Simulation summary

Formula, Space group, Case, Method, Remark, Result
LiCaMgSiN3, C2/m, (11-1) surface, r²SCAN, -, specific surface energy 1.33 J m-2
iron cobalt germanide Fe5Co4Ge, C2/m, (401) facet, r²SCAN, -, specific surface energy 2.55 J m-2
Mg2TiO4, P4122, -, r2SCAN+U, -, volume 10.7 Å³ per atom
Ca2Pt2Cu intermetallic, Immm, -, r²SCAN, -, ρ 8.74 g/cm³; formation energy ΔEcp relative to the most competing phases -21 meV per atom; cohesive energy (E_coh) 4.71 eV atom⁻¹; electronic density of states at the Fermi level N(EF) 0.33 per eV per atom
Ca5CuPb3, P63/mcm, -, r²SCAN, -, hyperbolic window width ΔE 0.00 eV; CIELAB chroma 6; CIELAB L* 80; a* value 5; CIE b* 2; minimum ħω_p over polarizations 1.55 eV
MgNi4Al8 intermetallic, I4/mmm, "(101) facet, spin-unpolarized", r²SCAN, -, specific surface energy 1.60 J m-2
radium barium dysprosium oxide RaBaDy4O8, Pmc2_1, -, PBE0, 4f levels left out, calculated smallest valence-to-conduction band separation at the same k-point 5.55 eV; calculated energy gap including spin-orbit interaction 5.50 eV
ytterbium tin oxide Yb9Sn3O2, P-3m1, -, r²SCAN, -, bulk modulus 56 GPa